Computed values

r2SCAN+rVV10 gives a monoclinic Ba3P14(011)/orthorhombic AlInN2(110) [wurtzite (10-10)] stack a work of separation of 0.75 J m⁻², a shortest distance across the interface of 1.76 Å and an interface dipole of 0.82 eV.